First-principles data

compound & symmetry & case & functional & intrinsic resistivity at 300 K [μΩ-cm] \\
\hline
Ti4AuIn3 & P4/mmm, #123 & at the lattice parameters of Zr4AuIn3 & DFT-PBEsol & 47.3 \\